First-principles data

Q: What does DFT (PBEsol) give for the Ga(Ge) defect (site 1 of 2) in Rh2MgSrGe2 in P4mm, no. 99 (substitution level 1/8)?
A: The density of states within about 0.4 eV of the Fermi energy is 0.400 states/eV per atom.

Q: What does hybrid DFT (HSE06) give for the Sb(Te) defect (site 1 of 2) in W3NbSe6Te2 in P3m1, no. 156 (substitution level 1/8)?
A: The density of states within about 0.4 eV of the Fermi energy is 0.277 states/eV per atom.

Task: estimate the HSEsol result for the B(N) defect (site 7 of 7) in Ti4Zr2HfN7 in R3m, no. 160 (14.3% B-doped).
Answer: density of states within about 0.4 eV of the Fermi energy 0.283 states/eV per atom

Task: estimate the DFT (PBEsol) result for CuYGdO4 in Cmcm, no. 63.
Answer: density of states within about 0.4 eV of the Fermi energy 0.135 states/eV per atom, spin polarization near the Fermi level 14.86 % and largest atomic spin magnetic moment 6.841 μB

Task: estimate the optPBE-vdW result for the Ni(Co) defect in Sn7Co2La3 in P2/m, no. 10 (substitution level 1/4).
Answer: density of states within about 0.4 eV of the Fermi energy 0.650 states/eV per atom

Task: estimate the HISS result for the Al(Ga) defect in GaRh2Sc4 in R-3m, no. 166 (substitution level 1/4).
Answer: density of states within about 0.4 eV of the Fermi energy 0.380 states/eV per atom

Task: estimate the hybrid DFT (HSE06) result for the Co(Ni) defect (site 2 of 4) in Ni9Si2Sb in P4/mmm, no. 123 (11.1% Co-doped).
Answer: density of states within about 0.4 eV of the Fermi energy 0.350 states/eV per atom

Q: What does HISS give for the Tl(Ga) defect (site 2 of 5) in Ga5In4Zn in P1, no. 1 (substitution level 1/15)?
A: The density of states within about 0.4 eV of the Fermi energy is 0.329 states/eV per atom.

Q: What does hybrid DFT (HSE06) give for V5W3 in Cmmm?
A: The density of states within about 0.4 eV of the Fermi energy is 0.841 states/eV per atom, the polycrystalline shear modulus in the Voigt-Reuss-Hill approximation is 66.40 GPa, the modulus of elasticity (Hill average) is 183.0 GPa, the ν_VRH is 0.378, the isotropic aggregate V_P is 5.341 km s⁻¹ and the v_t (polycrystal) is 2.366 km s⁻¹.

Q: What does hybrid DFT (HSE06) give for Ni3Co3WTa in Amm2, no. 38?
A: The density of states within about 0.4 eV of the Fermi energy is 0.347 states/eV per atom.

Task: estimate the DFT-LDA result for 1T-TaS2 in P-3m1.
Answer: density of states within about 0.4 eV of the Fermi energy 0.429 states/eV per atom

Task: estimate the r2SCAN+D3(BJ) result for the Cl(S) defect (site 2 of 4) in W3NbS4Te4 in Pm, no. 6 (substitution level 1/8).
Answer: density of states within about 0.4 eV of the Fermi energy 0.298 states/eV per atom

Task: estimate the r2SCAN+D3(BJ)-ATM result for the neutral Cu(Nb) defect in CuMoNb2 in P4/mmm, no. 123 (32 atoms/cell).
Answer: density of states within about 0.4 eV of the Fermi energy 0.729 states/eV per atom

Task: estimate the DFT (r2SCAN) result for the neutral He(i) defect in Sn3In3Se8 in R-3m, no. 166 (28 atoms/cell).
Answer: density of states within about 0.4 eV of the Fermi energy 0.358 states/eV per atom

Q: What does BEEF-vdW give for the neutral v(Zn) defect (next to 4 Au, 4 Ca and 3 Zn) in Zn7Au4Ca3 in P-1, no. 2 (28 atoms/cell)?
A: The density of states within about 0.4 eV of the Fermi energy is 0.417 states/eV per atom.

Q: What does DFT (PBEsol) give for PtRh2 in I4/mmm, no. 139?
A: The density of states within about 0.4 eV of the Fermi energy is 1.506 states/eV per atom.

Q: What does r2SCAN+D3(BJ) give for Cd substituting for Zn (site 2 of 2) in ZnSbN in Cm (1 in 10) (remark: doubtful: the cell isn't fully relaxed)?
A: The density of states within about 0.4 eV of the Fermi energy is 0.171 states/eV per atom.

Q: What does DFT (PBEsol) give for the neutral Ga(Mn) defect in GaFeMn6N2 in Fm-3m, no. 225 (40 atoms/cell) (remark: doubtful)?
A: The density of states within about 0.4 eV of the Fermi energy is 0.948 states/eV per atom, the spin polarization near the Fermi level is -3.86 %, the cell spin magnetic moment is 1.507 μB and the largest atomic spin magnetic moment is 2.539 μB.

Task: estimate the HSEsol result for the neutral Ca(Rh) defect in RhMg4Ca in Pmma, no. 51 (48 atoms/cell).
Answer: density of states within about 0.4 eV of the Fermi energy 0.460 states/eV per atom

Q: What does DFT (r2SCAN) give for the O(N) defect in Sc8C4N in R-3m, no. 166 (substitution level 1/4) (remark: doubtful: the average over energy may be far from the value at the Fermi level itself, and can even change the other way)?
A: The density of states within about 0.4 eV of the Fermi energy is 0.500 states/eV per atom.

Task: estimate the optPBE-vdW result for Ir2Cu2SO5 in Cm.
Answer: density of states within about 0.4 eV of the Fermi energy 0.581 states/eV per atom

Q: What does AM05 give for P substituting for Te in Pt2Bi3Te in P-3 (1 in 6) (remark: doubtful)?
A: The density of states within about 0.4 eV of the Fermi energy is 0.498 states/eV per atom.

Task: estimate the DFT (r2SCAN) result for AlCu4Sr2Ge3 in C222, no. 21.
Answer: density of states within about 0.4 eV of the Fermi energy 0.398 states/eV per atom

Q: What does hybrid DFT (HSE06) give for the Ta(V) defect (site 1 of 2) in RuV3 in Cmcm, no. 63 (8.33% Ta-doped)?
A: The density of states within about 0.4 eV of the Fermi energy is 0.480 states/eV per atom.

Q: What does r2SCAN+SOC give for the Bi(Ti) defect in cubic titanium trialuminide (substitution level 1/8)?
A: The density of states within about 0.4 eV of the Fermi energy is 0.521 states/eV per atom.

Task: estimate the mBEEF result for Sn4Si12C4Ge11P in Cm, no. 8.
Answer: density of states within about 0.4 eV of the Fermi energy 0.095 states/eV per atom

Task: estimate the HSE12s result for Ag2Cu7 in R-3.
Answer: density of states within about 0.4 eV of the Fermi energy 0.223 states/eV per atom

Q: What does hybrid DFT (HSE06) give for ZnZr2N in P63/mmc, no. 194?
A: The density of states within about 0.4 eV of the Fermi energy is 0.346 states/eV per atom.

Q: What does DFT (r2SCAN) give for the neutral As(P) defect in La8As3P3N in R-3m, no. 166 (30 atoms/cell)?
A: The density of states within about 0.4 eV of the Fermi energy is 0.547 states/eV per atom.

Task: estimate the DFT (PBEsol) result for Y6CuSe3S2 in C2/m.
Answer: density of states within about 0.4 eV of the Fermi energy 0.416 states/eV per atom, polycrystalline shear modulus in the Voigt-Reuss-Hill approximation 46.81 GPa, modulus of elasticity (Hill average) 118.6 GPa, ν_VRH 0.267, isotropic aggregate V_P 5.111 km s⁻¹ and v_t (polycrystal) 2.881 km s⁻¹

Task: estimate the optB88-vdW result for Hf5Te4 in I4/m, no. 87.
Answer: density of states within about 0.4 eV of the Fermi energy 0.595 states/eV per atom

Task: estimate the DFT (PBEsol) result for a neutral Ga vacancy (site 2 of 5) in Sc3ZrGa12 in P4/mmm (32-atom cell) (remark: doubtful).
Answer: density of states within about 0.4 eV of the Fermi energy 0.346 states/eV per atom